Within a mean-field microkinetic model on optB88-vdW//rev-vdW-DF2 (worse than guessing on published processes), thermal ALD of RuAl on Al-terminated RuAl(100) from Ru(C6H6)(chd), then AlCl3, then H2 (doses: 10 Pa for 2 s then 100 Pa for 10 s then 100 Pa for 10 s, with 5 s purges, chd: 1,3-cyclohexadiene) (remark: this model missed its lab check; growth from the precursor alone may be false; the model has no sink for the precursor's carbon, so any that stays limits growth; no growth of RuAl; that may be false, as this functional puts deposition too far uphill) is found to have a net number of Al atoms deposited per unit area per cycle at 100 °C of 0.00 atoms/nm², a net number of Ru atoms deposited per unit area per cycle at 100 °C of 0.00 atoms/nm², a net number of Al atoms deposited per unit area per cycle at 200 °C of 0.00 atoms/nm² and a net number of Ru atoms deposited per unit area per cycle at 200 °C of 0.00 atoms/nm². thermal atomic layer deposition of CoAl on the Al/Co-terminated CoAl(110) surface with Co(iPr-DAD)2 followed by Al(CH$_{3}$)$_{2}$Cl and then H$_{2}$ (doses: 10 Pa for 2 s then 100 Pa for 10 s then 100 Pa for 10 s, with 5 s purges, iPr-dad: 1,4-diisopropyl-1,4-diazabutadiene) was studied in a mean-field microkinetic model on optB88-vdW//rev-vdW-DF2 (worse than guessing on published processes) (remark: this model missed its lab check; the model has no sink for the precursor's carbon, so any that stays limits growth; no growth of CoAl, with solid AlN favoured; that may be false, as this functional puts deposition too far uphill), where its net number of Al atoms deposited per unit area per cycle at 200 °C equals 0.035 atoms/nm² and its net number of Co atoms deposited per unit area per cycle at 200 °C equals 0.035 atoms/nm². Within a mean-field microkinetic model on optB88-vdW//rev-vdW-DF2 (worse than guessing on published processes), thermal ALD of CuAl2 on Al-terminated θ-CuAl2(001) from [CuI]3, then Al(C2H5)3 (doses: 10 Pa for 2 s then 100 Pa for 10 s, with 5 s purges) (remark: this model missed its lab check; growth from the precursor alone may be false; saturation is unsure, as dense layers rebuild the surface; unlimited, CVD-like growth from an endless supply of gas, off the film's composition, with solid C favoured; the amount may depend on the film's assumed reach; the cycles swing, perhaps falsely, and their mean is taken) is found to have a net number of Al atoms deposited per unit area per cycle at 200 °C of 44 atoms/nm² and a net number of Cu atoms deposited per unit area per cycle at 200 °C of 47 atoms/nm². thermal ALD of RhAl on Al/Rh-terminated RhAl(110) from [RhCl(PF3)2]2, then Al(CH3)3 (doses: 10 Pa for 2 s then 100 Pa for 10 s, with 5 s purges) was studied in a mean-field microkinetic model on r²SCAN+rVV10//rev-vdW-DF2 (worse than guessing on published processes) (remark: this model missed its lab check; growth from the precursor alone may be false; saturation is unsure, as dense layers rebuild the surface; self-limited growth, with solid C favoured), where its net number of Al atoms deposited per unit area per cycle at 300 °C equals 5.6 atoms/nm², its net number of Rh atoms deposited per unit area per cycle at 300 °C equals 5.6 atoms/nm², its net number of Al atoms deposited per unit area per cycle at 400 °C equals 20 atoms/nm² and its net number of Rh atoms deposited per unit area per cycle at 400 °C equals 20 atoms/nm².